Simulation summary

Pd5Al6 (Immm); r2SCAN; density: 7.02 g/cm³; energy above competing phases: 43 meV/atom; cohesive energy: 4.65 eV/atom; states at Fermi level: 0.30 per eV per atom
Ba2IrAu (P-3m1); r2SCAN; density: 8.82 g/cm³; energy above competing phases: 72 meV/atom; cohesive energy: 4.14 eV/atom; states at Fermi level: 0.29 per eV per atom
B20 NiSi (P213); r2SCAN; density: 6.48 g/cm³; energy above competing phases: 108 meV/atom; cohesive energy: 5.03 eV/atom; states at Fermi level: 0.30 per eV per atom [measured: NiSi (Pnma): density = 5.93 g/cm³]
SrCu2Sb2 (P4/nmm); r2SCAN; density: 6.79 g/cm³; energy above competing phases: -2 meV/atom; cohesive energy: 3.44 eV/atom; states at Fermi level: 0.29 per eV per atom
Mg2Al2Se5 (P-3m1); r2SCAN+rVV10; density: 3.97 g/cm³; energy above competing phases: 17 meV/atom; cohesive energy: 3.94 eV/atom
HfMoO4 (Cmmm); r2SCAN; density: 7.78 g/cm³; energy above competing phases: 128 meV/atom; cohesive energy: 6.72 eV/atom
ordered ZnSe0.25S0.75 (R3m); r2SCAN; density: 4.46 g/cm³; energy above competing phases: 10 meV/atom; cohesive energy: 3.10 eV/atom
Na2CuAs (Cmcm); r2SCAN; density: 3.70 g/cm³; energy above competing phases: -30 meV/atom; cohesive energy: 2.70 eV/atom
Ac4As3S (Cmmm); r2SCAN; density: 7.52 g/cm³; energy above competing phases: -1 meV/atom; cohesive energy: 5.15 eV/atom; states at Fermi level: 0.25 per eV per atom
RbW2O6 (R3m), no spin; r2SCAN; density: 6.69 g/cm³; cohesive energy: 6.05 eV/atom; states at Fermi level: 0.931 per eV per atom
Li4CaGa (Imma); r2SCAN; density: 1.85 g/cm³; energy above competing phases: 33 meV/atom; cohesive energy: 2.03 eV/atom; states at Fermi level: 0.41 per eV per atom
Mg2Sn9O13 (C2/m); r2SCAN; density: 6.05 g/cm³; energy above competing phases: 120 meV/atom; cohesive energy: 4.57 eV/atom; states at Fermi level: 0.04 per eV per atom
Ta5Ga3B (P63/mcm); r2SCAN; density: 13.59 g/cm³; energy above competing phases: -28 meV/atom; cohesive energy: 6.55 eV/atom; states at Fermi level: 0.24 per eV per atom
Sr2CuGaO3S (P4/nmm); r2SCAN; density: 5.50 g/cm³; energy above competing phases: 15 meV/atom; cohesive energy: 4.94 eV/atom
BaIn2O4 (Pnma); r2SCAN+rVV10; density: 7.26 g/cm³; energy above competing phases: -32 meV/atom; cohesive energy: 4.92 eV/atom
BaCu2O2 (I41/amd); r2SCAN+U; density: 5.99 g/cm³; energy above competing phases: -43 meV/atom